Simulation summary

We ran HSEsol on PdCs2I2Br4 (space group Imm2) and found that its calculated band gap is 0.9 eV.